Computed values

At the MACE-MPA-0 (machine-learned potential) level, Ag substituting for Ni (site 1 of 2) in PtNi2Cu3Al6 in P4mm (1 in 8) shows a ΔE_sub of 1.7 eV.
At the PBE0@PBE level, the (110) facet of cesium hexafluoroplatinate(IV) (Cs2PtF6) in Fm-3m, #225 (12.7 Å film) shows a calculated lowest direct bandgap of 5.384 eV.
At the BEEF-vdW level, P substituting for Te (next to 5 La and 1 Te) in La3NTe3 in C2/m (5.56% P) shows a total spin magnetic moment of the cell of 0.997 μ_B and a highest spin moment of any atom of 0.196 μ_B.
According to rev-vdW-DF2, HfTi4NbN6 in Pm has a DOS within ~0.4 eV of EF of 0.410 states/eV per atom.
According to HSE06+D3, Bi2SSeTe in Pm, #6 has a calculated E_gap of 0.8 eV.
At the r²SCAN level, a film, in (101) orientation, of WRh3Al2 (about 11 Å thick ({301} on the underlying tetragonal axes), with Co for the outermost Al) shows a net magnetic moment μ of 0.2 μB/atom.
At the r²SCAN+rVV10 level, a neutral Se-on-P antisite in Sc4PSe2S in P2/m (32-atom cell) shows a DOS within ~0.4 eV of EF of 0.462 states/eV per atom.
At the HLE17 level, the (110) facet of WMo2Cr in P4mm, #99 (4.3 Å film) shows an E_vac − EF of 4.9 eV.
At the PET-OMat-S (machine-learned potential) level, Ag3Cu2 in R-3m, #166 shows a bulk elastic modulus of 102 GPa.
According to r²SCAN+D4, KSr2BiO5 in Immm, #71 has an electron effective mass m* of 0.58 m0.
At the r²SCAN level, a neutral magnesium self-interstitial in Mg2AgGeTe4 in I-42m, #121 (32-atom cell) shows a maximum host-atom displacement of 3.016 Å.
At the DFT-LDA level, the (100) surface of NpAs2 in P4/nmm (9.8 Å film) shows a DOS within ~0.2 eV of EF of 2.809 states/eV per atom, a DOS spin polarization near EF of 86.41 % and a highest spin moment of any atom of 3.381 μ_B.